| Formula | Case | Theory | Remark | Result |
|---|---|---|---|---|
| amorphous Ga-Zn-O with Ga:Zn = 2:1 | O atom (bonded to 1 Ga and 3 Zn at 1.92 to 2.12 Å), defect-free, quenched sample 5 | HSE06 on r2SCAN geometries | such values missed their lab check; a learned potential made the glass | nuclear quadrupole coupling constant C_Q of ¹⁷O -1.40 MHz |
| amorphous Ga2O3 | O atom (bonded to 4 Ga; 3.67 Å from the defect) at interstitial H (charge -1; as a hydroxyl; nearest metals Ga at 2.4 Å, Ga at 2.5 Å, Ga at 2.7 Å, Ga at 3.3 Å and Ga at 3.3 Å) | r2SCAN meta-GGA | such values missed their lab check; a learned potential made the glass; metals trap two of the electrons; includes a lasting rearrangement of the glass; the sign means little, as η is near 1 | nuclear quadrupole coupling constant C_Q of ¹⁷O 1.83 MHz; η (EFG) 0.99 |
| amorphous In-Ga-O with In:Ga = 2:1 | O atom (bonded to 3 In; 2.07 Å from the defect) at an O vacancy holding two H (charge +2; as one H on metal and a hydroxyl; the missing O was bonded to 4 In; nearest metals In at 2.1 Å, In at 2.2 Å, In at 2.5 Å, In at 2.6 Å and Ga at 3.6 Å) | HSE06 on r2SCAN geometries | such values missed their lab check; a learned potential made the glass | nuclear quadrupole coupling constant C_Q of ¹⁷O 6.19 MHz |
| amorphous InGaZnO4 generated with a cooling rate of 3 K/ps | O atom (bonded to 3 In; 3.28 Å from the defect) at an O vacancy holding one H (charge -1; as H on metal; the missing O was bonded to 1 In, 1 Ga and 1 Zn; nearest metals Ga at 1.6 Å, In at 1.9 Å, Zn at 1.9 Å, Ga at 3.2 Å and In at 3.5 Å) | LAK on r2SCAN geometries | such values missed their lab check; a learned potential made the glass; metals trap two of the electrons, and in HSE06 such forms are almost never as stable as charge +1; includes a lasting rearrangement of the glass | nuclear quadrupole coupling constant C_Q of ¹⁷O 4.14 MHz |
| amorphous Ga-Zn-O with Ga:Zn = 1:1 | O atom (bonded to 2 Ga and 1 Zn at 1.86 to 1.87 Å), defect-free, quenched sample 6 | r2SCAN meta-GGA | such values missed their lab check; a learned potential made the glass | nuclear quadrupole coupling constant C_Q of ¹⁷O 5.21 MHz; η (EFG) 0.64 |
| amorphous In-Ga oxide (In:Ga = 1:5) | O atom (bonded to 3 Ga; 2.52 Å from the defect) at an O vacancy holding one H (charge -1; as H on metal; the missing O was bonded to 1 In and 2 Ga; nearest metals Ga at 1.3 Å, Ga at 1.8 Å, In at 2.4 Å, Ga at 3.1 Å and Ga at 3.6 Å) | LAK on r2SCAN geometries | such values missed their lab check; a learned potential made the glass; the structure isn't a minimum in HSE06; it may ionize in a larger cell; metals trap two of the electrons, and in HSE06 such forms are almost never as stable as charge +1 | nuclear quadrupole coupling constant C_Q of ¹⁷O 4.02 MHz |
| amorphous In-Ga-Zn oxide (In:Ga:Zn = 2:3:1) | O atom (bonded to 2 In, 1 Ga and 1 Zn; 3.33 Å from the defect) at an O vacancy holding one H (charge -1; as H on metal; the missing O was bonded to 1 In and 2 Ga; nearest metals In at 1.8 Å, Ga at 1.8 Å, Ga at 2.4 Å, Zn at 2.8 Å and In at 2.9 Å) | LAK on r2SCAN geometries | such values missed their lab check; a learned potential made the glass; metals trap two of the electrons, and in HSE06 such forms are almost never as stable as charge +1 | nuclear quadrupole coupling constant C_Q of ¹⁷O -2.82 MHz |
| amorphous In-Ga oxide (In:Ga = 1:1) | O atom (bonded to 4 In; 2.91 Å from the defect) at an O vacancy with one H 2.6 Å away (charge -1; as H on metal; the missing O was bonded to 2 In and 1 Ga; the metals nearest to the vacant site are Ga at 1.6 Å, In at 1.9 Å, In at 2.0 Å, Ga at 3.6 Å and In at 3.7 Å) | r2SCAN meta-GGA | such values missed their lab check; a learned potential made the glass; metals trap two of the electrons, and in HSE06 such forms are almost never as stable as charge +1 | nuclear quadrupole coupling constant C_Q of ¹⁷O -3.74 MHz; η (EFG) 0.55 |
| amorphous Ga-Zn-O with Ga:Zn = 5:1 | O atom (bonded to 2 Ga and 2 Zn; to 2 Ga and 1 Zn without the defect; 2.42 Å from the defect) at an O vacancy with one H 2.8 Å away (charge -1; as H on metal; the missing O was bonded to 3 Ga; the metals nearest to the vacant site are Ga at 1.5 Å, Ga at 1.6 Å, Ga at 2.3 Å, Ga at 2.9 Å and Ga at 3.1 Å) | LAK on r2SCAN geometries | such values missed their lab check; a learned potential made the glass; metals trap two of the electrons | nuclear quadrupole coupling constant C_Q of ¹⁷O 2.99 MHz |
| a-In–Ga–Zn–O with cation ratio In:Ga:Zn = 1:4:1 | O atom (bonded to 2 Ga and 1 Zn; 3.69 Å from the defect) at an O vacancy holding two H (charge +2; as one H on metal and a hydroxyl; the missing O was bonded to 1 In, 1 Ga and 1 Zn; nearest metals Ga at 2.0 Å, In at 2.2 Å, Zn at 2.2 Å, Ga at 3.2 Å and Ga at 3.8 Å) | HSE06 on r2SCAN geometries | such values missed their lab check; a learned potential made the glass | nuclear quadrupole coupling constant C_Q of ¹⁷O 4.58 MHz |
| amorphous In-Zn oxide (In:Zn = 5:1) | O atom (bonded to 1 In and 3 Zn; 3.18 Å from the defect) at interstitial H (charge -1; as a hydroxyl; nearest metals Zn at 2.4 Å, Zn at 2.4 Å, Zn at 2.5 Å, In at 2.5 Å and In at 3.1 Å) | LAK on r2SCAN geometries | such values missed their lab check; a learned potential made the glass; metals trap two of the electrons, and in HSE06 such forms are almost never as stable as charge +1; includes a lasting rearrangement of the glass | nuclear quadrupole coupling constant C_Q of ¹⁷O -1.60 MHz |
| amorphous In-Ga-O with In:Ga = 1:2 | O atom (bonded to 2 In and 1 Ga; 3.75 Å from the defect) at interstitial H (charge -1; as H on metal; nearest metals In at 1.8 Å, In at 1.9 Å, Ga at 2.6 Å, Ga at 3.0 Å and Ga at 3.1 Å) | LAK on r2SCAN geometries | such values missed their lab check; a learned potential made the glass; usually not the lowest form at this charge; includes a lasting rearrangement of the glass | nuclear quadrupole coupling constant C_Q of ¹⁷O 4.84 MHz |
| amorphous In-Zn oxide (In:Zn = 2:1) | O atom (bonded to 2 In and 2 Zn; 2.96 Å from the defect) at an O vacancy with one H 3.3 Å away (charge -1; as H on metal; the missing O was bonded to 3 In and 1 Zn; the metals nearest to the vacant site are In at 1.8 Å, In at 1.9 Å, In at 2.0 Å, In at 3.4 Å and In at 3.5 Å) | HSE06 on r2SCAN geometries | such values missed their lab check; a learned potential made the glass; metals trap two of the electrons, and in HSE06 such forms are almost never as stable as charge +1; the sign means little, as η is near 1 | nuclear quadrupole coupling constant C_Q of ¹⁷O -2.92 MHz |
| a-In–Ga–Zn–O with cation ratio In:Ga:Zn = 10:1:1 | O atom (bonded to 2 In and 1 Zn; 2.65 Å from the defect) at interstitial H (charge -1; as H on metal; nearest metals In at 1.9 Å, In at 2.0 Å, Zn at 2.5 Å, In at 3.0 Å and In at 3.6 Å) | r2SCAN meta-GGA | such values missed their lab check; a learned potential made the glass; usually not the lowest form at this charge | nuclear quadrupole coupling constant C_Q of ¹⁷O -5.14 MHz; η (EFG) 0.57 |
| amorphous In-Ga-Zn oxide (In:Ga:Zn = 1:2:1) | O atom (bonded to 1 In, 1 Ga and 1 Zn; 2.73 Å from the defect) at interstitial H (charge -1; as H on metal; nearest metals Zn at 1.7 Å, Ga at 1.9 Å, Zn at 2.4 Å, Ga at 2.5 Å and In at 3.4 Å) | LAK on r2SCAN geometries | such values missed their lab check; a learned potential made the glass; usually not the lowest form at this charge | nuclear quadrupole coupling constant C_Q of ¹⁷O 4.71 MHz |
| amorphous Ga-Zn-O with Ga:Zn = 1:5 | O atom (bonded to 4 Zn; 2.93 Å from the defect) at an O vacancy holding one H (charge +1; as H on metal; the missing O was bonded to 4 Zn; nearest metals Zn at 1.6 Å, Zn at 2.0 Å, Zn at 2.1 Å, Zn at 2.9 Å and Zn at 3.5 Å) | HSE06 on r2SCAN geometries | such values missed their lab check; a learned potential made the glass | nuclear quadrupole coupling constant C_Q of ¹⁷O 1.57 MHz |